| compound | symmetry | system | functional | remark | result |
|---|---|---|---|---|---|
| PbSnGeTe4 | - | sheet | DFT-PBE | doubtful: the average over energy may be far from the value at the Fermi level itself, and can even change the other way | near-Fermi-level density of states (DOS, window half-width ≈ 0.2 eV) 0.517 states/eV per atom |
| CrTiN$_2$ (chromium titanium nitride) | P6$_3$/mmc | - | DFT-PBE | doubtful | near-Fermi-level density of states (DOS, window half-width ≈ 0.2 eV) 0.384 states/eV per atom; spin polarization P close to the Fermi level -11.68 % |
| CsTiBr$_3$ (cesium titanium bromide) | P6$_3$/mmc | - | revPBE | - | near-Fermi-level density of states (DOS, window half-width ≈ 0.2 eV) 0.793 states/eV per atom; spin polarization P close to the Fermi level 80.65 %; highest spin magnetic moment among all atomic sites 1.400 Bohr magnetons |
| Pb$_2$TiTaO$_6$ (lead titanium tantalum oxide) | P4/mmm | - | DFT-PBE | - | near-Fermi-level density of states (DOS, window half-width ≈ 0.2 eV) 0.320 states/eV per atom |